Calculated properties

* FeNi2B3 in C2/m, +0.75% shear strain between [100] and [010]: DFT-PBE mean nearest-neighbour distance 1.957 angstrom, shortest bond length from Fe to its first coordination sphere 2.114 angstrom, d_max from Fe to its first coordination shell 2.151 angstrom
* InSc3SeTe5, two-dimensional crystal, using the BiSc3SeTe5 cell parameters: DFT-PBEsol mean nearest-neighbour distance 2.850 angstrom, separation of the outermost nuclei along the surface normal 7.170 angstrom, average distance from the In site to its 7 nearest neighbors 3.281 angstrom
* yttrium niobate (YNbO4) in P21/c, using the InNbO4 cell parameters: DFT-PBE mean nearest-neighbour distance 1.982 angstrom, average distance from the Y site to its 6 nearest neighbors 2.278 angstrom
* Ag2CO3 in P21/m, -2.4% uniaxial strain along [010], other dimensions held: DFT-r2SCAN mean nearest-neighbour distance 1.591 angstrom, shortest bond length from O to its first coordination sphere 1.284 angstrom, d_max from O to its first coordination shell 1.300 angstrom
* Ir11Ni in P-6m2, +2.4% strain along the [1-100] axis, no transverse cell relaxation: DFT-PBE mean nearest-neighbour distance 2.704 angstrom, shortest bond length from Ir to its first coordination sphere 2.612 angstrom, d_max from Ir to its first coordination shell 2.785 angstrom
* WMoTe4 in P-6m2, -2.25% equibiaxial strain in (0001), other strain components zero: rev-vdW-DF2 mean nearest-neighbour distance 2.720 angstrom, shortest bond length from Te to its first coordination sphere 2.716 angstrom, d_max from Te to its first coordination shell 2.723 angstrom
* ZrHf2TiS8 in C222, +3% strain along the [001] axis, no transverse cell relaxation: DFT-PBE mean nearest-neighbour distance 2.493 angstrom, shortest bond length from Hf to its first coordination sphere 2.519 angstrom, d_max from Hf to its first coordination shell 2.564 angstrom
* Al2SeS, sheet: DFT-PBE mean nearest-neighbour distance 2.378 angstrom, separation of the outermost nuclei along the surface normal 5.051 angstrom, a-axis length 3.681 angstrom, lattice constant b 19.10 angstrom, average distance from the Al site to its 4 nearest neighbors 2.450 angstrom
* Bi2Te3, sheet, +2.25% biaxial strain in its plane: DFT-PBE mean nearest-neighbour distance 3.140 angstrom, separation of the outermost nuclei along the surface normal 7.395 angstrom, shortest bond length from Bi to its first coordination sphere 3.100 angstrom, d_max from Bi to its first coordination shell 3.300 angstrom
* Ta3Nb2C5 in Cm, using the Ta3Nb2N5 cell parameters: DFT-PBEsol mean nearest-neighbour distance 2.212 angstrom, average distance from the C site to its 6 nearest neighbors 2.216 angstrom
* HfMoSeTe3 in P3m1, +2% equibiaxial strain in (0001), other strain components zero: rev-vdW-DF2 mean nearest-neighbour distance 2.760 angstrom, shortest bond length from Hf to its first coordination sphere 2.674 angstrom, d_max from Hf to its first coordination shell 2.900 angstrom
* GaAlN2 in Cm, +2.4% equibiaxial strain in (001), other strain components zero: DFT-PBE mean nearest-neighbour distance 1.949 angstrom, shortest bond length from N to its first coordination sphere 1.923 angstrom, d_max from N to its first coordination shell 2.014 angstrom